Simulation summary

ZrHf₃CN(010) surface (Amm2, orthorhombic), 11.3 Å thin film by PET-OMat-S (machine-learned potential) => surface energy σ 1.7 J m⁻²
Ni₂GeSi(110) surface (Pmm2, orthorhombic), 6.9 Å thin film by DFT (PBE) => surface energy σ 0.8 J m⁻²
WTiSi₄(110) surface (F222, orthorhombic), 8.0 Å thin film by optB86b-vdW (remark: doubtful: it includes the strain energy of another functional's geometry) => surface energy σ 2.6 J m⁻²
Mo₃WN₂(100) surface (Imm2, orthorhombic), 6.3 Å thin film by DFT (PBE) => surface energy σ 2.0 J m⁻²
Hg2SSe (P3m1), (11-20) surface, 8.5 Å film by DFT (PBE) (remark: doubtful: it includes the strain energy of another functional's geometry) => surface energy σ 0.1 J m⁻²
Ni₂CeGe₂(100) surface (I4/mmm, tetragonal), 8.2 Å thin film by DFT (PBEsol) => surface energy σ 1.6 J m⁻²
AuCuSn8 (C222), (010) surface, 17.4 Å film by DFT (PBEsol) => surface energy σ 0.4 J m⁻²
tetragonal WSi2 (I4/mmm), (110) surface, 11.3 Å film by DFT (PBE) (remark: doubtful: it includes the strain energy of another functional's geometry) => surface energy σ 2.3 J m⁻²
AlCo(101̄0) surface (P6₃/mmc, hexagonal), 7.0 Å thin film by PET-OMat-S (machine-learned potential) (remark: doubtful: the cells may differ in a second way, such as a distortion that only some of them made, so their differences needn't come from the stated change) => surface energy σ 1.2 J m⁻²
Cs2TaCl6 (Fm-3m), (111) surface, 12.3 Å film by r2SCAN meta-GGA (remark: doubtful: it includes the strain energy of another functional's geometry) => surface energy σ 0.1 J m⁻²
PdRuGe₂(010) surface (Pmn2₁, orthorhombic), 17.4 Å thin film by r2SCAN meta-GGA => surface energy σ 2.1 J m⁻²
MnCo₃(111) surface (Pm3̄m, cubic), 3.9 Å thin film by DFT (PBE) (remark: doubtful: it includes the strain energy of another functional's geometry) => surface energy σ 2.4 J m⁻²
MoNi3 (Pmmn), (100) surface, 4.2 Å film by r2SCAN meta-GGA (remark: doubtful: it includes the strain energy of another functional's geometry) => surface energy σ 2.4 J m⁻²
half-Heusler TiPtGe (F-43m), (110) surface, 10.5 Å film by DFT (PBE) (remark: doubtful: it includes the strain energy of another functional's geometry) => surface energy σ 1.9 J m⁻²
Cr₂BaAs₂(101) surface (I4/mmm, tetragonal), 11.4 Å thin film by SevenNet-0 (machine-learned potential) (remark: not the ground state) => surface energy σ 0.6 J m⁻²
WC-type MoP(112̄0) surface, 11.2 Å thin film by CHGNet 0.3.0 (machine-learned potential) => surface energy σ 1.1 J m⁻²
Sn₂GeSTe₂(112̄0) surface (P3m1, trigonal), 6.3 Å thin film by MACE-MPA-0 (machine-learned potential) => surface energy σ 0.3 J m⁻²
RuMgN₂(112̄0) surface (R3m, rhombohedral), 4.9 Å thin film by r2SCAN+rVV10 (remark: doubtful: it includes the strain energy of another functional's geometry) => surface energy σ 1.1 J m⁻²
Ga₅As₄Sb(112̄0) surface (R3m, rhombohedral), 8.1 Å thin film by WC (remark: doubtful: it includes the strain energy of another functional's geometry) => surface energy σ 0.6 J m⁻²
wurtzite GaP(101̄0) surface, 6.6 Å thin film by DFT (PBEsol) => surface energy σ 0.7 J m⁻²; vs lab value: GaP (F-43m): surface energy = 0.94 J/m² ((110) face, fracture energy, fracture experiments)
Hf₅Sc(101̄0) surface (P6̄2m, hexagonal), 14.3 Å thin film by DFT (PBE) (remark: doubtful: it includes the strain energy of another functional's geometry) => surface energy σ 2.1 J m⁻²
D022 Al₃V(100) surface (I4/mmm, tetragonal), 7.5 Å thin film by DFT (PBEsol) => surface energy σ 2.1 J m⁻²
MnP-type FeP (Pnma), (100) surface, 7.6 Å film by r2SCAN meta-GGA (remark: not the ground state; doubtful: it includes the strain energy of another functional's geometry) => surface energy σ 2.4 J m⁻²
Ni₂B(101) surface (I4/mcm, tetragonal), 8.1 Å thin film by WC (remark: doubtful: it includes the strain energy of another functional's geometry) => surface energy σ 2.6 J m⁻²
Sn₂Ir(111) surface (Fm3̄m, cubic), 14.7 Å thin film by PBE+rVV10L => surface energy σ 0.9 J m⁻²
zircon-type HfSiO₄(110) surface, 4.7 Å thin film by MACE-MPA-0 (machine-learned potential) => surface energy σ 1.2 J m⁻²
Li₂ClF(110) surface (P4/mmm, tetragonal), 11.8 Å thin film by SevenNet-0 (machine-learned potential) => surface energy σ -0.1 J m⁻²
PtIrSi₂(100) surface (Pmn2₁, orthorhombic), 7.1 Å thin film by PET-MAD-S 1.6 (machine-learned potential) => surface energy σ 1.9 J m⁻²
HfMoP (P-62m), (10-10) surface, 18.0 Å film by DFT (PBEsol) (remark: doubtful: it includes the strain energy of another functional's geometry) => surface energy σ 2.6 J m⁻²
Al₂Ga₃P₅(112̄0) surface (R3m, rhombohedral), 7.8 Å thin film by r2SCAN+D3(BJ) (remark: doubtful: it includes the strain energy of another functional's geometry) => surface energy σ 1.1 J m⁻²
Al₂Ru(100) surface (I4/mmm, tetragonal), 4.7 Å thin film by TPSS (remark: doubtful: it includes the strain energy of another functional's geometry) => surface energy σ 2.7 J m⁻²
InScLa₂O₆(010) surface (P2₁/c, monoclinic), 11.7 Å thin film by DFT (PBEsol) => surface energy σ 1.1 J m⁻²